Computed values

| Compound | Symmetry | System | Functional | Result |
|---|---|---|---|---|
| MAX-phase niobium gallium carbide | - | Pb_Ga defect, 1 out of 8 | r²SCAN | density of states within about 0.4 eV of the Fermi level 0.407 states/eV per atom |
| Mg2TiO4 (dimagnesium titanate) | P4122 | Sb_Mg defect (4-fold site), 1 out of 8 | HSE | substitution energy 6.20 eV |